| crystal | space group | theory | volume [Å³/atom] |
|---|---|---|---|
| Pb6S2SeTe3 | Pmmm, no. 47 | DFT-r2SCAN | 31.5 |
| Ni2Te | P63/mmc, no. 194 | DFT-r2SCAN | 15.5 |